Compound, Space group, Functional, Remark, Mixing energy relative to Ag3Cd and Pd3Cd in the Pm-3m structure [meV atom⁻¹]
Cd2Pd3Ag3, No. 69, OFR2, doubtful: it includes the strain energy of another functional's geometry, -84.65
CdPdAg2, No. 123, PBEsol, doubtful: the cell and its end members may not have kept one structure, -76.53
Cd2Pd5Ag, No. 139, SevenNet-l3i5 (machine-learned potential), doubtful: the cell and its end members may not have kept one structure, -42.79